crystal	space group	case	functional	remark	result
ferroelectric orthorhombic hafnium(IV) oxide	-	complex of Sc at the Hf position and F at the O position, charge -1, spin 1/2, on the O site with 3 Hf at a mean 2.10 Å, about C1 symmetry, nucleus: Hf with 7 O at 2.04 to 2.26 Å, 3.25 Å from the atom with the most spin	HSE06	this charge is never the stable one; the electron may be partly the host's own	spin-up minus spin-down electron count in the atom's Voronoi cell 0.230 electrons; s-orbital spin population in the atom's PAW sphere 0.002 electrons; p-projected spin magnetization within the atom's PAW sphere 0.004 electrons; d-orbital spin population in the atom's PAW sphere 0.180 electrons
amorphous In-Zn-O with In:Zn = 1:1	-	O atom (neighbours Zn at 2.00 Å (which has 4 O), In at 2.05 Å (3 O), In at 2.18 Å (6 O), In at 2.26 Å (6 O); 3.74 Å from the defect) at an O vacancy holding one H (charge 0; as H on metal; the missing O was bonded to 2 In and 1 Zn; nearest metals Zn at 1.9 Å, In at 2.1 Å, In at 2.9 Å, In at 3.2 Å and In at 3.4 Å)	LAK on r²SCAN geometries	not checked against measurements; a learned potential made the glass; it may ionize in a larger cell; this form is never the stable one in HSE06	oxygen-17 isotropic hyperfine coupling (HFC) -38.5 MHz; smallest-magnitude principal value of the ¹⁷O hyperfine tensor -29.8 MHz; principal ¹⁷O hyperfine coupling constant of intermediate magnitude -30.2 MHz; largest-magnitude principal component of the oxygen-17 hyperfine interaction -55.6 MHz
corundum (aluminum(III) oxide)	-	complex of Y at the Al position and Y at the Al position, charge 0, atom: Y with 9 O at 2.05 to 3.06 Å, part of the defect	PBEsol ΔSCF on r²SCAN geometries	such values missed their lab check, which had only other elements	ΔEB(Y 3d) relative to Y_Al (q = 0) 0.04 eV
amorphous In-Zn oxide (In:Zn = 2:1)	-	In atom (bonded to 5 O; to 6 O without the defect; 2.41 Å from the defect) at an O vacancy (charge +2; the missing O was bonded to 4 In; nearest metals In at 2.3 Å, In at 2.4 Å, In at 2.5 Å, In at 2.8 Å and Zn at 3.4 Å)	r²SCAN	not checked against measurements; a learned potential made the glass; without the cell's charged background, about 0.2 eV higher per unit of positive charge; with the core hole its sign may differ	In 1s binding energy shift in the initial-state approximation, relative to the In mean in the pristine film 0.46 eV; In 1s BE shift (initial state only, same atom, defective minus pristine) 0.62 eV
Zn4SeS3	P-43m	As at an interstitial site, ordered phase of the alloy	r²SCAN	-	d_min(As–Zn), q = +1 2.29 Å; d_min(As–S), q = 0 2.15 Å; d_min(As–S), q = -1 2.22 Å
aluminium nitride	-	complex of H at an interstitial site and Hf at the Al position, charge 0, Cs symmetry, local vibrational mode: the 2nd highest of 3	r²SCAN	-	Δω_harm (H→D at the defect) -410.7 cm^-1; harmonic H/D frequency ratio with the defect's H replaced by D 1.383
free-standing (-111) slab of monoclinic (P21/c) HfO2 with 6 cation layers	-	with 2 H2O taken up on each face, doped with 1 Ti for Hf per 44 Å² cell, dopants in the outermost cation layer	r²SCAN+rVV10	not checked against measurements	average effective coordination number of Ti 4.9; average Ti bond length 1.966 Å; mean net atomic charge of Ti from Bader analysis 2.33 e; mean per-bond change in bond vector at large distances from the dopants 0.00 Å
amorphous InGaZnO4 surface with OH at an areal density of 6.9 nm⁻²	-	C atom (bonded to 3 H and C; one of 2 alike) of intact adsorbed ZnEt2, coverage 0.43 × 10¹⁴ cm⁻²	PBEsol ΔSCF on r²SCAN+rVV10 geometries	not checked against measurements; one small patch, and a learned potential made the glass; the surface is metastable, as it has a lower form	core-level C 1s binding-energy shift relative to C bonded to 3 H and C in gaseous ZnEt2 -1.36 eV
gas-phase formation of CrO2(NH2NH)Cl and HCl from CrO2Cl2 and N2H4 by protonolysis	-	-	ωB97X-D3(BJ)	-	ΔS of reaction at 1 bar and 298 K -21.2 J/(mol K); zero-point energy correction to the reaction enthalpy -9.1 kJ mol⁻¹
bare Co(0001) surface	-	ordered monolayer of the thiol C6H5F9S (R-SH → RS* + ½ H2, R = 1H,1H,2H,2H-perfluorohexyl), packing density 3.81 molecules/nm², 2 per supercell	BEEF-vdW on rev-vdW-DF2 geometries	not checked against measurements	per-molecule reaction energy ΔEr (from the uncoated surface and gaseous reactant, ΔEr < 0 favorable) -1.77 eV; substrate work function before coating 5.14 eV
reconstructed α-cristobalite SiO2(101) with NH2, after adsorbing 4.9 HF per nm²	-	simulation cell with a 1.63 nm² cross-section parallel to the surface	r²SCAN+rVV10	the surface is metastable, as it has a lower form	valence band edge of the top half of the slab, referenced to the vacuum level -6.14 eV; LUMO level of the upper half of the slab relative to vacuum -0.49 eV
MgAl2O4 spinel	Fd-3m	Gd on Mg's site	r²SCAN with HSE06 band edges + a polaron self-interaction correction	this method missed its lab check on levels	zero-phonon line (ZPL) for hole capture at q = 0 6.83 eV; dFC (hole capture, initial charge state 0) 1.22 eV; avg. phonon energy (h⁺ capture at q = 0) 72 meV; Huang–Rhys factor (lower bound) for hole capture in the 0 charge state 17.1; classical energy barrier for hole capture by multiphonon emission at charge 0 6.40 eV; emission linewidth at 300 K for hole capture by the 0 charge state 0.74 eV